DFT results

formula	symmetry	system	method	remark	result	expt.
trigonal BiPO4(10-10)/orthorhombic InI(001) junction	-	-	r2SCAN+rVV10 with HSE06 band edges	-	ΔEv (BiPO4 relative to InI) -3.17 eV; ΔEc (BiPO4 relative to InI) 0.38 eV	-
monoclinic Li4FeHfO6	C2	-	r2SCAN+U shifted to the HSE06 gap	-	direct-transition absorption coefficient α(589 nm) 1.8 per μm	-
ScNb6Cl18	R-3	-	r2SCAN+rVV10	-	formation enthalpy -1.77 eV/atom	-
2-MnP4	-	P-site As (As(P)), site 2i at 0.3 0.65 0.42, in the growth that favours it most	r2SCAN with HSE06 band edges	further charges may be stable	defect formation energy at the valence band maximum (q = 0) 0.32 eV	-
Cs4RuO5	C2	-	DFT-r2SCAN	-	electron mass 9° off the [10−1] direction 14 mₑ; electron mass 17° off the [101] direction 45 mₑ	-
tetragonal WMn3Pt12	P4/mmm	-	r2SCAN+SOC	-	μ_orb of W (spins ∥ a) -0.004 μ_B	-
hexagonal Pd3Pt3In	P63/m	-	DFT-r2SCAN	-	electric field gradient Vzz at Pt 1.00 ×10²¹ V/m²; (Vxx − Vyy)/Vzz at the Pt site 0.76	-
tetragonal Bi2O2Te(112)/tetragonal BaMoO4(101) junction	-	-	r2SCAN+rVV10 with HSE06 band edges	-	ΔEc (Bi2O2Te relative to BaMoO4) -2.19 eV	-
trigonal Sc2C(10-10) on trigonal SiO2(10-10)	-	-	r2SCAN+rVV10	this method failed a lab check: work of separation	interface separation energy 2.50 J/m^2	-
Ba3MoO6	P21/c	holes	r2SCAN+SOC	The holes are so heavy that they may hop rather than move in bands, which the calculation assumes	maximum PF/τ at 600 K 15 ×10¹⁰ W/(m K² s)	-
orthorhombic TiV3	Cmcm	-	r2SCAN+SOC	-	orbital moment μL of Ti with magnetisation parallel to [2 −1 0] -0.006 μ_B	-
cubic ScRh2Sn	Fm-3m	-	DFT-r2SCAN	-	universal anisotropy 1.1	-
trigonal YScC	P3m1	-	r2SCAN+rVV10	-	DOS at EF 0.49 per eV per atom	-
tetragonal Mn3CoPd12	P4/mmm	-	r2SCAN+SOC	-	μ_orb of Co (spins ∥ a) 0.096 μ_B	-
hexagonal InS	P-6m2	n-type conduction	r2SCAN+SOC	-	maximum PF/τ at 900 K 23 ×10¹⁰ W/(m K² s)	-
tetragonal CoZn4	I4/m	-	r2SCAN+SOC	-	magnetic anisotropy constant K 0.16 MJ/m³; E_MAE 0.065 meV per magnetic atom	-
Ba2MgUO6	Fm-3m	-	r2SCAN+SOC	The undoped crystal's own electrons and holes change the coefficient by 10 μV/K or more up to 10¹⁸ per cm³ at 900 K, and the second set's often at heavier doping and lower temperature too. Those values hang on the gap, and on giving electrons and holes the same relaxation time. r2SCAN usually makes a gap too narrow. HSE06 gives these bands a gap of 3.63 eV; The electrons are so heavy that they may hop rather than move in bands, which the calculation assumes	S_undoped(900 K) with DOS scattering 1229 μV K⁻¹	-
SiO2(111) (α-cristobalite type)–Pt(001) interface	-	-	r2SCAN+rVV10 with HSE06 band edges	-	Schottky barrier to the conduction band 3.73 eV	Pt on SiO2 (amorphous): Schottky barrier for electrons 4.3 eV (film, internal photoemission)
tetragonal TiMnIrAl	I-4m2	-	DFT-r2SCAN	-	electric field gradient Vzz at Mn 0.035 ×10²¹ V/m²	-
Sr3Ir2Ge3	Cmcm	193Ir Mössbauer spectrum	DFT-r2SCAN	-	quadrupole splitting ΔEQ of Ir 2.34 mm/s; electric field gradient Vzz at Ir 15.1 ×10²¹ V/m²; (Vxx − Vyy)/Vzz at the Ir site 0.06	-
BiNiUO6	P-3	-	r2SCAN+U shifted to the HSE06 gap	-	direct-transition absorption coefficient α(589 nm) 8.2 per μm	-
tetragonal CaRuO4	I41/amd	-	r2SCAN+SOC	-	magnetic anisotropy constant K 0.43 MJ/m³; E_MAE 0.24 meV per magnetic atom	-
orthorhombic Sr2In2O5(100) on cubic ThO2(110)	-	-	r2SCAN+rVV10	-	interface separation energy 1.72 J/m^2; interface dipole barrier -0.73 eV	-
γ-BiB3O6	-	Bi-site Pb (Pb(Bi)), in the growth that favours it most	r2SCAN with HSE06 band edges	-	formation energy (EF = Eg/2) 0.19 eV	-
KCeCoSe3	Cmcm	-	r2SCAN+rVV10	-	magnitude of CQ(Co) 8.79 MHz; highest nuclear quadrupole resonance frequency of cobalt 1.88 MHz	-
Mg5PdAu2Sn2	P4/mbm	-	DFT-r2SCAN	-	magnitude of CQ(Au) 151 MHz; highest nuclear quadrupole resonance frequency of gold 76.1 MHz	-
rhombohedral CuMnSeS	R3m	-	r2SCAN+SOC	-	magnetic anisotropy constant K 0.066 MJ/m³; E_MAE 0.034 meV per magnetic atom	-
Ta4Cu3	P6/mmm	-	DFT-r2SCAN	-	lowest plasmon energy 18.16 eV; energy width ΔE of the hyperbolic window 0.00 eV	-
Mg4RuIrSi2	P-6m2	-	DFT-r2SCAN	-	light transmittance τv of a 10 nm layer 30 %	-
monoclinic MnPt2Zn6	C2/m	-	r2SCAN+SOC	-	orbital moment μL of Mn with magnetisation parallel to [2 0 −1] 0.012 μ_B; orbital moment μL of Pt with magnetisation parallel to [2 0 −1] 0.024 μ_B; Mn orbital moment for magnetization along the b axis 0.008 μ_B; Pt orbital moment for magnetization along the b axis 0.036 μ_B	-
Y6IrGe2	P-62m	193Ir Mössbauer spectrum	DFT-r2SCAN	-	quadrupole splitting ΔEQ of Ir 2.18 mm/s; electric field gradient Vzz at Ir 14.2 ×10²¹ V/m²; (Vxx − Vyy)/Vzz at the Ir site 0.00	-
Ba2AgSbO6	I4/m	holes	HSE06+SOC	-	Seebeck coefficient at 900 K and a carrier concentration of 1e+18 cm⁻³ 878 μV K⁻¹; Seebeck coefficient at 900 K and a carrier concentration of 1e+19 cm⁻³ 680 μV K⁻¹; Seebeck coefficient at 900 K and a carrier concentration of 1e+20 cm⁻³ 482 μV K⁻¹; Seebeck coefficient at 900 K and a carrier concentration of 1e+21 cm⁻³ 286 μV K⁻¹	-